Calculated properties

crystal, symmetry, theory, remark, alloy formation enthalpy from the I4mm parent compounds SrZn2GeSi and SrCd2GeSi [meV per atom]
CdZn3Sr2Ge2Si2, C2, PET-OMAD-S (machine-learned potential), doubtful: the cell and its end members may not have kept one structure, 10.96